Computed values

crystal & space group & functional & result \\
\hline
cubic ZrAg & Pm-3m & TPSS & density of states N(E) averaged over approximately E_F ± 0.2 eV 1.549 states/eV per atom; average Fermi velocity 2.800 10⁵ m/s \\
trigonal HfZrVSe6 & P3m1 & DFT-PBE & net magnetization 0.21 Bohr magnetons per atom \\